1. interstitial H near the SiO2 interfaces with the +c and −c polar faces of 4H-SiC (interface model 3), 0.1 Å into the amorphous SiO2 from interface 2, the C face, (000-1), of 4H-SiC against SiO2, bonded to 1 C at charge +1, bonded to 1 Si at charge -1: HSE06 (remark: one site in one model; shallow levels aren't counted; its depth differs with its charge) equilibrium charge state for E_F = E_VBM of 4H-SiC 1 e, thermodynamically stable charge state with the Fermi level at the 4H-SiC CBM -1 e